We ran HSE on SbNiO₃ (Pnma) (remark: not the ground state) and found that its maximum site-projected spin moment is 1.711 μB.
We ran GGA-PBEsol on BaLaS₂Cl (P4/nmm) and found that its mean atomic volume is 28 Å3/atom.
We ran GGA-PBEsol on EuCa₆ (R-3) (ε_biax = +1.2% in the (0001) plane) and found that its magnetic moment per atom is 1.1 μB/atom.
When Sr₄PBiS (I4mm) is calculated with HSE, the lattice parameter a is 5.426 angstrom, the length of lattice vector c is 16.78 angstrom, the D_calc is 4.185 g/cm3, the ⟨dNN⟩ is 2.929 angstrom, the shortest S–X distance (X in the first shell) is 2.720 angstrom and the first-shell S bond distance (max.) is 3.108 angstrom.
When MoVPt₂Te₈ (P2) is calculated with GGA-PBEsol (remark: doubtful), the DOS near EF (about ±0.4 eV) is 0.476 states/eV per atom, the spin polarization P close to the Fermi level is 0.08 % and the maximum site-projected spin moment is 1.395 μB.
We ran HSE on CrCu5 (Cm) and found that its DOS near EF (about ±0.4 eV) is 0.243 states/eV per atom and its maximum site-projected spin moment is 3.815 μB.
When Ca₃Ta₂O₃S₄ (P6₃) is calculated with vdW-DF-cx (remark: doubtful: the average over energy may be far from the value at the Fermi level itself, and can even change the other way), the DOS near EF (about ±0.4 eV) is 0.272 states/eV per atom.
When Mn₃FeNi₄ (P4/mmm) is calculated with rVV10 (remark: without LO-TO splitting), the highest Γ-point phonon frequency is 266 cm⁻¹.